First-principles data

At the DFT-PBE level, the neutral antimony vacancy (VSb) in a sheet of SnBiSbTe4 (28 atoms per supercell, pure elements as reference) shows a ΔEf of 2.0 eV.
According to DFT-PBE, a neutral oxygen interstitial (O_i) in B1 tantalum carbide (32-site supercell, μ_C at the C-rich limit) has a ΔEf of 2.3 eV.
At the PET-OMat-S (machine-learned potential) level, a neutral Ga-on-Al antisite (site 4 of 4) in YGaAl4N6 [Cm] (36-atom cell, from the pure elements) shows a ΔEf of 1.9 eV.
At the DFT-PBE level, a neutral B vacancy in BC2N [Pmm2] (32-atom cell, from the pure elements) (remark: doubtful: it includes the strain energy of another functional's geometry) shows a ΔEf of 5.6 eV.
At the PET-MAD-S 1.6 (machine-learned potential) level, a neutral carbon interstitial (C_i) in ordered W0.25Mo0.75N [P-3m1, No. 164] (32 atoms per supercell, pure elements as reference) shows a ΔEf of 3.3 eV.
At the revTPSS level, a neutral aluminum antisite on the indium site (AlIn) in AlInO3 [R3c, No. 161] (40 atoms per supercell, pure elements as reference) (remark: doubtful: it includes the strain energy of another functional's geometry) shows a ΔEf of -3.2 eV.
According to DFT-PBEsol, a neutral sulfur self-interstitial (S_i) in SrMg2CS [P3m1, No. 156] (30 atoms per supercell, pure elements as reference) has a ΔEf of -0.4 eV.
At the DFT-PBEsol level, a neutral Al interstitial in chalcopyrite CuAlSe2 [I-42d] (32-atom cell, from the pure elements) shows a ΔEf of 2.8 eV.
At the SevenNet-l3i5 (machine-learned potential) level, the neutral oxygen vacancy (VO) (site 1 of 2) in YSi2TaO8 [I-4, No. 82] (24 atoms per supercell, pure elements as reference) shows a ΔEf of 5.4 eV.
At the DFT-r2SCAN level, the neutral nitrogen vacancy (VN) (next to 1 Mg and 3 Sn) in magnesium tin nitride [R3m, No. 160] (28 atoms per supercell, pure elements as reference) shows a ΔEf of 2.1 eV.
According to r²SCAN+D3(BJ)-ATM, a neutral Y vacancy (site 3 of 3) in Y3Sc2InP6 [P3m1] (48-atom cell, from the pure elements) has a ΔEf of 6.8 eV.
At the DFT-PBEsol level, the neutral silicon vacancy (VSi) (next to 5 Ge and 5 W) in WGeSi [Cm, No. 8] (36 atoms per supercell, pure elements as reference) shows a ΔEf of 2.0 eV.
At the MACE-MPA-0+D3(BJ) (machine-learned potential) level, a neutral bromine antisite on the iodine site (BrI) (site 1 of 3) in ordered BiBr0.5I2.5 [Cm, No. 8] (24 atoms per supercell, pure elements as reference) shows a ΔEf of -0.3 eV.
At the DFT-PBEsol level, a neutral germanium antisite on the tin site (GeSn) (site 2 of 2) in ordered Sn0.25Si0.25Ge0.5 [R3m, No. 160] (32 atoms per supercell, pure elements as reference) shows a ΔEf of -0.2 eV.
At the PET-OMat-S (machine-learned potential) level, the neutral mercury vacancy (VHg) in HgCdSeTe [R3m, No. 160] (28 atoms per supercell, pure elements as reference) shows a ΔEf of 1.8 eV.
At the DFT-PBE level, a neutral hafnium self-interstitial (Hf_i) in ordered Hf0.75Zr0.25O2 [Amm2, No. 38] (24 atoms per supercell, pure elements as reference) (remark: doubtful: it includes the strain energy of another functional's geometry) shows a ΔEf of 5.1 eV.
At the DFT-PBEsol level, a neutral Pt vacancy (site 5 of 5) in PdPt5GeSi5 [P4mm] (48-atom cell, from the pure elements) shows a ΔEf of 2.2 eV.
According to PBE+D3, the neutral indium vacancy (VIn) (site 2 of 3) in ordered In1.5Ga0.5O3 [R3, No. 146] (40 atoms per supercell, pure elements as reference) (remark: doubtful: it includes the strain energy of another functional's geometry) has a ΔEf of 8.4 eV.
At the PET-OMat-S (machine-learned potential) level, a neutral titanium antisite on the hafnium site (TiHf) (next to 4 C and 2 N) in Hf2Ti4C3N3 [P1, No. 1] (24 atoms per supercell, pure elements as reference) shows a ΔEf of 0.2 eV.
At the PET-OMAD-S (machine-learned potential) level, a neutral lithium antisite on the silver site (LiAg) in Li6AgZn [R-3m, No. 166] (32 atoms per supercell, pure elements as reference) shows a ΔEf of 0.6 eV.
At the MACE-MPA-0 (machine-learned potential) level, a neutral As vacancy in In2Ga2AsP3 [R3m] (32-atom cell, from the pure elements) shows a ΔEf of 1.3 eV.
According to DFT-PBEsol, a neutral silver self-interstitial (Ag_i) in rock-salt silver bromide [Fm-3m, No. 225] (32-site supercell, μ_Ag at the Ag-rich limit) has a ΔEf of 1.7 eV.
According to MACE-MPA-0 (machine-learned potential), a neutral silicon antisite on the nickel site (SiNi) in CoNiSi4 [R-3m, No. 166] (24 atoms per supercell, pure elements as reference) has a ΔEf of 3.0 eV.
According to DFT-PBEsol, a neutral Mg-on-Zn antisite in MgZnO2 [R-3m] (under -1.5% of biaxial strain in the (0001) plane ({111} on the underlying cubic axes), 28-atom cell, from the pure elements) has a ΔEf of -2.9 eV.